compound, system, functional, remark, "separation above the conduction band edge of the valley at 0.33 of the way from Γ to Z, undoped host [eV]", variation with doping of Ec − E_CBM for the valley at 0.33 of the way from Γ to Z [eV]
P-4m2 Si₃Ge with 1.9×10²⁰ In atoms/cm³ occupying 0.521% of the Si positions, "ordered alloy host, neutral dopants in a periodic supercell, site with 2 Si and 2 Ge neighbors, lattice fixed at undoped r2SCAN values, C2v site, without spin-orbit coupling", LAK on r²SCAN geometries, "not checked against measurements; another form is close in energy, and other methods may prefer it", 0.156, 0.003